Simulation summary

[r2SCAN] tetragonal Al3CoRu2 (P4/nmm, #129), neutral ruthenium antisite on the aluminum site (RuAl) (8-fold site), 24-site supercell (remark: doubtful): total magnetization of the cell = 2.323 μB
[LDA] breyite (calcium metasilicate) (P-1, #2), antimony-on-silicon substitution (SbSi) (site 1 of 3), site fraction 1/6: total magnetization of the cell = 1 μB, largest on-site spin moment = 0.200 μB
[PBEsol] monoclinic SnZnKCs (P2_1/m, #11), neutral tin-site vacancy (VSn), 32-site supercell (remark: doubtful): total magnetization of the cell = 0.246 μB, largest on-site spin moment = 0.011 μB
[r2SCAN] Ru3Co6Cu5 (P3m1), Rh substituting for Co (site 5 of 6), 16.7% Rh (remark: doubtful): total magnetization of the cell = 10.26 μB
[GAM] H2Ti6O13 (C2/m), neutral O vacancy (site 4 of 7), 42-atom cell: total magnetization of the cell = 2 μB, largest on-site spin moment = 0.593 μB
[r2SCAN] tetragonal Pd14FeNb (P4/mmm, #123), neutral palladium-site vacancy (VPd) (site 3 of 5), 32-site supercell (remark: doubtful): total magnetization of the cell = 9.438 μB
[MGGAC] NaHgBiF6 (P3), neutral H interstitial, 27-atom cell: total magnetization of the cell = 1.001 μB, largest on-site spin moment = 0.459 μB
[rev-vdW-DF2] monoclinic CuSiO3 (copper metasilicate) (P2_1/m, #11), rhenium-on-copper substitution (ReCu), site fraction 1/6 (remark: not the ground state): total magnetization of the cell = 7.999 μB, largest on-site spin moment = 3.161 μB
[PBEsol] trigonal Zn4SSe3 (P3m1, #156), neutral copper in an interstitial position (Cu_i), 32-site supercell (remark: doubtful: the moment doesn't fit the electron count, so bands are partly filled on this k-mesh): total magnetization of the cell = 0.667 μB, largest on-site spin moment = 0.113 μB
[r2SCAN] SrBi2Al2O7 (R32), Ge substituting for Al, 1 in 8 (remark: doubtful): total magnetization of the cell = 0.500 μB, largest on-site spin moment = 0.011 μB
[r2SCAN] trigonal VMnInF6 (P312, #149), neutral fluorine self-interstitial (F_i), 27-site supercell: total magnetization of the cell = 20 μB, largest on-site spin moment = 4.403 μB
[HSE06] Ga6PAs5 (Pm), Sn substituting for As (site 3 of 5), 1 in 10 (remark: doubtful): total magnetization of the cell = 0.000 μB, largest on-site spin moment = 0.000 μB
[LDA] SnSi5C6 (P-4m2), neutral C vacancy (site 2 of 3), 48-atom cell (remark: doubtful): total magnetization of the cell = 0.004 μB
[r2SCAN+D3(BJ)-ATM] orthorhombic AgLaBaS3 (Cmcm, #63), antimony-on-sulfur substitution (SbS) (5-fold site), site fraction 1/18: total magnetization of the cell = 1 μB, largest on-site spin moment = 0.321 μB
[PBEsol] Ba2SrCaO4 (P2/m), neutral Ba vacancy (site 1 of 2), 32-atom cell: total magnetization of the cell = 2 μB, largest on-site spin moment = 0.220 μB
[optB88-vdW] hexagonal InGaO3 (P63/mmc), Ru substituting for In, 1 in 6: total magnetization of the cell = 1.063 μB, largest on-site spin moment = 0.874 μB
[PBEsol] Sr3NiPbO6 (R-3c), F substituting for O, 1 in 24: total magnetization of the cell = 8.924 μB, largest on-site spin moment = 1.539 μB
[PBEsol] tetragonal NpNa4O5 (I4/m, #87), chlorine-on-oxygen substitution (ClO) (6-fold site), site fraction 1/15: total magnetization of the cell = 4 μB, largest on-site spin moment = 1.278 μB
[r2SCAN] trigonal In6PAs4Sb (P3m1, #156), magnesium-on-indium substitution (MgIn) (site 4 of 6), site fraction 1/18 (remark: doubtful: the moment doesn't fit the electron count, so bands are partly filled on this k-mesh): total magnetization of the cell = 0.550 μB, largest on-site spin moment = 0.049 μB
[MS1] tetragonal InCuMg2S4 (I-42m, #121), manganese-on-copper substitution (MnCu), site fraction 1/4 (remark: doubtful: the moment doesn't fit the electron count, so bands are partly filled on this k-mesh): total magnetization of the cell = 4.381 μB, largest on-site spin moment = 4.217 μB
[r2SCAN] trigonal RuSrTeO6 (P312, #149), fluorine-on-oxygen substitution (FO), site fraction 1/18: total magnetization of the cell = 5 μB, largest on-site spin moment = 1.147 μB
[r2SCAN+rVV10] InVO4 (Cmcm), Sc substituting for V, 1 in 6: total magnetization of the cell = 2 μB, largest on-site spin moment = 0.824 μB
[PBEsol] Sc2S3 (Fddd), Sb substituting for S (site 2 of 2), 1 in 24 (remark: doubtful): total magnetization of the cell = 0.333 μB, largest on-site spin moment = 0.111 μB
[PBEsol] Li3H3N2 (Pm), S substituting for N (4-fold site), 1 in 8 (remark: doubtful): total magnetization of the cell = 0.001 μB, largest on-site spin moment = 0.000 μB